First-principles data

Task: estimate the rev-vdW-DF2 result for an ordered monolayer of the thiol C11H22S (R-SH → RS* + ½ H2, R = undec-10-enyl) on pristine Au(111) (5.49 molecules/nm², 2 per cell) (remark: this kind of calculation missed its lab check; without the metal adatoms that real thiolates bind; such tilts were far too large; without the herringbone reconstruction).
Answer: average tilt of the tails away from the perpendicular to the surface 26 degrees

Task: estimate the rev-vdW-DF2 result for an ordered monolayer of the phosphonic acid C11H26NO3P (R-PO(OH)2 → RPO3H* + H*, R = 11-aminoundecyl, H* on a surface anion) on bare AlN(10-10) (2.59 molecules per nm², 2 per cell) (remark: this kind of calculation missed its lab check; such tilts were far too large; protons moved, so the layer isn't quite the equation's product).
Answer: average tilt of the tails away from the perpendicular to the surface 63 degrees

Task: estimate the rev-vdW-DF2 result for an ordered monolayer of the phosphonic acid C18H39O3P (R-PO(OH)2 → RPO3H* + ½ H2, R = octadecyl) on bare Pd(111) (4.36 molecules per nm², 2 per cell) (remark: this kind of calculation missed its lab check; r2SCAN+rVV10's magnetism here may be an artefact; such tilts were far too large; without spin, though the layer may be magnetic).
Answer: average tilt of the tails away from the perpendicular to the surface 42 degrees

Task: estimate the rev-vdW-DF2 result for an ordered monolayer of the phosphonic acid C11H26NO3P (R-PO(OH)2 → RPO3H* + ½ H2, R = 11-aminoundecyl) on pristine Cu(100) (4.51 molecules/nm², 2 per cell) (remark: this kind of calculation missed its lab check; such tilts were far too large).
Answer: average tilt of the tails away from the perpendicular to the surface 38.5 degrees

Q: What does rev-vdW-DF2 give for an ordered monolayer of the alkyne C20H38 (R-C≡CH → RCC* + ½ H2, R = octadecyl) on pristine Al(111) (4.15 molecules/nm², 2 per cell) (remark: this kind of calculation missed its lab check; such tilts were far too large)?
A: The average tilt of the tails away from the perpendicular to the surface is 43 degrees.

Q: What does rev-vdW-DF2 give for an ordered monolayer of the alcohol C12H26O (R-OH → RO* + H*, R = dodecyl, H* on a surface anion) on clean β-Ga2O3(010) (2.91 molecules/nm², 2 per cell) (remark: this kind of calculation missed its lab check; such tilts were far too large)?
A: The average tilt of the tails away from the perpendicular to the surface is 59.5 degrees.

Task: estimate the rev-vdW-DF2 result for an ordered monolayer of the phosphonic acid C6H6F9O3P (R-PO(OH)2 → RPO3H* + ½ H2, R = 1H,1H,2H,2H-perfluorohexyl) on bare Co(0001) (3.81 molecules per nm², 2 per cell) (remark: this kind of calculation missed its lab check; such tilts were far too large).
Answer: average tilt of the tails away from the perpendicular to the surface 31.5 degrees

Q: What does rev-vdW-DF2 give for an ordered monolayer of the amine C18H39N (R-NH2 → RNH2*, R = octadecyl) on bare α-Al2O3(1-102) (2.74 molecules per nm², 2 per cell) (remark: this kind of calculation missed its lab check; such tilts were far too large)?
A: The average tilt of the tails away from the perpendicular to the surface is 61 degrees.

Task: estimate the rev-vdW-DF2 result for an ordered monolayer of the thiol C6H6S (R-SH → RS* + ½ H2, R = phenyl) on pristine Ru(0001) (3.97 molecules/nm², 2 per cell) (remark: this kind of calculation missed its lab check; such tilts were far too large; a ring has leant over, and binds through its carbons).
Answer: average tilt of the tails away from the perpendicular to the surface 43.5 degrees

Q: What does rev-vdW-DF2 give for an ordered monolayer of the carboxylic acid C7H6O2 (R-COOH → RCOO* + ½ H2, R = phenyl) on bare Ti(0001) (4.49 molecules per nm², 2 per cell) (remark: this kind of calculation missed its lab check; r2SCAN+rVV10's magnetism here may be an artefact; such tilts were far too large; a carboxylate has bent over, and binds through its carbon too; without spin, though the layer may be magnetic)?
A: The average tilt of the tails away from the perpendicular to the surface is 13 degrees.

Task: estimate the rev-vdW-DF2 result for an ordered monolayer of the phosphonic acid C4H11O3P (R-PO(OH)2 → RPO3H* + ½ H2, R = butyl) on clean (110) facet of NiAl (3.46 molecules/nm², 2 per cell) (remark: this kind of calculation missed its lab check; such tilts were far too large).
Answer: average tilt of the tails away from the perpendicular to the surface 47 degrees

Task: estimate the rev-vdW-DF2 result for an ordered monolayer of the amine C18H39N (R-NH2 → RNH2*, R = octadecyl) on bare RuO2(110) (3.4 molecules per nm², 2 per cell) (remark: this kind of calculation missed its lab check; r2SCAN+rVV10's magnetism here may be an artefact; such tilts were far too large; without spin, though the layer may be magnetic).
Answer: average tilt of the tails away from the perpendicular to the surface 55 degrees

Q: What does rev-vdW-DF2 give for an ordered monolayer of the carboxylic acid C12H22O2 (R-COOH → RCOO* + ½ H2, R = undec-10-enyl) on clean (110) facet of RuAl (5.32 molecules/nm², 2 per cell) (remark: this kind of calculation missed its lab check; r2SCAN+rVV10's magnetism here may be an artefact; such tilts were far too large)?
A: The average tilt of the tails away from the perpendicular to the surface is 28 degrees.

Q: What does rev-vdW-DF2 give for an ordered monolayer of the alkyne C8H6 (R-C≡CH → RCC* + ½ H2, R = phenyl) on pristine Ir(111) (4.49 molecules/nm², 2 per cell) (remark: this kind of calculation missed its lab check; such tilts were far too large)?
A: The average tilt of the tails away from the perpendicular to the surface is 20 degrees.

Q: What does rev-vdW-DF2 give for an ordered monolayer of C6H6O (R-OH → RO* + ½ H2, R = phenyl) on bare Ag(111) (4.63 molecules per nm², 2 per cell) (remark: this kind of calculation missed its lab check; such tilts were far too large)?
A: The average tilt of the tails away from the perpendicular to the surface is 6.5 degrees.

Task: estimate the rev-vdW-DF2 result for an ordered monolayer of the amine C6H7N (R-NH2 → RNH2*, R = phenyl) on bare Re(0001) (4.36 molecules per nm², 2 per cell) (remark: this kind of calculation missed its lab check; such tilts were far too large; not every molecule is bonded to the surface).
Answer: average tilt of the tails away from the perpendicular to the surface 42 degrees

Q: What does rev-vdW-DF2 give for an ordered monolayer of the sulfonic acid C10H5F17O3S (R-SO3H → RSO3* + H*, R = 1H,1H,2H,2H-perfluorodecyl, H* on a surface anion) on clean (100) facet of MgO (3.79 molecules/nm², 2 per cell) (remark: this kind of calculation missed its lab check; such tilts were far too large)?
A: The average tilt of the tails away from the perpendicular to the surface is 24.5 degrees.